Computed values

1. gaseous CoCp(CO)(PH3), name: carbonyl(cyclopentadienyl)(phosphine)cobalt: ωB97M-V//ωB97X-D3(BJ) weight of Co-centered 3d orbitals in the vertical-ionization hole orbital 64 %, weight of C-centered 2p orbitals in the vertical-ionization hole orbital 21 %, weight of H-centered 1s orbitals in the vertical-ionization hole orbital 5 %, rms radius of the hole orbital for vertical ionization 1.5 Å